Calculated properties

A Br atom (bonded to H, and to 2 Mo of the surface) of intact adsorbed HBr on bare (110)-oriented molybdenum surface (coverage 0.89 per nm²) was studied in PBEsol ΔSCF on r²SCAN+rVV10 geometries (remark: not checked against measurements; at best metastable, as a reacted form is lower), where its BE(Br 3d5/2) + Φ(adsorbate-free surface) − BE(Br 3d5/2, Br bonded to H in HBr gas) equals -1.66 eV.
A Br atom (bonded to 3 Ru of the surface) of adsorbed atomic Br on bare (0001)-oriented ruthenium surface (coverage 0.99 per nm²) was studied in PBEsol ΔSCF on r²SCAN+rVV10 geometries (remark: not checked against measurements), where its BE(Br 3d5/2) + Φ(adsorbate-free surface) − BE(Br 3d5/2, Br bonded to H in HBr gas) equals -2.79 eV.
A Br atom (bonded to Hf; one of 4 alike) of intact adsorbed HfBr4 on a-Si3N4 with 4.3 NH2/nm² and 4.3 NH/nm² (coverage 0.86 per nm²) was studied in r²SCAN ΔSCF on r²SCAN+rVV10 geometries (remark: not checked against measurements; one small patch, and a learned potential made the glass; the surface is metastable, as it has a lower form; at best metastable, as a reacted form is lower), where its Br 3d5/2 core-electron binding energy shift (ΔCEBE) relative to Br bound to Hf in an isolated HfBr4 molecule equals -3.55 eV, its Br 3d5/2 initial-state shift vs. Hf-bound Br in HfBr4(g) equals -2.39 eV and its final-state term of ΔBE(Br 3d5/2) vs. gas-phase HfBr4 (reference Br bonded to Hf) equals -1.16 eV.
A Br atom (in Br3Si; bonded to Si, and to Al of the surface) of reacted SiBr4 (split into Br3Si (on Al and Ni) and Br (on Al and Ni)) on clean (110) surface of NiAl (coverage 1.08 per nm²) was studied in PBEsol ΔSCF on r²SCAN+rVV10 geometries (remark: not checked against measurements; other products may be lower), where its BE(Br 3d5/2) + Φ(adsorbate-free surface) − BE(Br 3d5/2, Br bonded to Si in SiBr4 gas) equals -2.38 eV.
A Br atom (bonded to Hf, and to W of the surface; one of 2 alike) of intact adsorbed HfBr4 on bare W(110) (coverage 0.88 per nm²) was studied in RPBE ΔSCF on r²SCAN+rVV10 geometries (remark: not checked against measurements; at best metastable, as a reacted form is lower), where its BE(Br 3d5/2) + Φ(adsorbate-free surface) − BE(Br 3d5/2, Br bonded to Hf in HfBr4 gas) equals -2.11 eV.
A Br atom (bonded to 3 Cu of the surface) of reacted HBr (split into Br (on Cu) and H (on Cu)) on bare (111)-oriented copper surface (coverage 1.14 per nm²) was studied in PBEsol ΔSCF on r²SCAN+rVV10 geometries (remark: not checked against measurements; other products may be lower), where its BE(Br 3d5/2) + Φ(adsorbate-free surface) − BE(Br 3d5/2, Br bonded to H in HBr gas) equals -3.65 eV.
A Br atom (bonded to Si of the surface; one of 2 alike) of reacted Br2 (split into 2 × Br (on Si)) on pristine p(2×2)-reconstructed Si(100) with buckled dimers (coverage 0.85 per nm²) was studied in PBEsol ΔSCF on r²SCAN+rVV10 geometries (remark: not checked against measurements; other products may be lower), where its ΔEB(Br 3d5/2) relative to Br-bound Br in Br2 gas equals -3.37 eV.
A Br atom (in Br3Hf; bonded to Hf; accepting an H bond from O; Br-Hf 2.61 Å) of the adsorbed product of the step O-H* + HfBr4 → O-HfBr3* + HBr on hydroxylated alpha-phase Al2O3 (0001) with 15.3 × 10¹⁴ bridging OH groups per cm² (coverage 0.73 per nm²) was studied in HSE06 ΔSCF on r²SCAN+rVV10 geometries (remark: not checked against measurements; the product may have lower forms), where its Br 3d5/2 core-electron binding energy shift (ΔCEBE) relative to Br bound to Hf in an isolated HfBr4 molecule equals -3.51 eV.
Within RPBE ΔSCF on r²SCAN+rVV10 geometries, a Br atom (bonded to Ti of the surface) of reacted HBr (split into Br (on Ti) and H (on Ti)) on clean (100) surface of TiN (coverage 0.86 per nm²) (remark: not checked against measurements; other products may be lower) is found to have a BE(Br 3d5/2) + Φ(adsorbate-free surface) − BE(Br 3d5/2, Br bonded to H in HBr gas) of -6.27 eV.
A Br atom (in Br3Hf; bonded to Hf) of the adsorbed product of the step O-H* + HfBr4 → O-HfBr3* + HBr on hydroxylated m-HfO2(-111) with terminal and bridging OH coverages of 2.3 and 2.3 nm⁻² (coverage 0.76 per nm²) was studied in PBEsol ΔSCF on r²SCAN+rVV10 geometries (remark: not checked against measurements; the product may have lower forms), where its Br 3d5/2 core-electron binding energy shift (ΔCEBE) relative to Br bound to Hf in an isolated HfBr4 molecule equals -2.18 eV.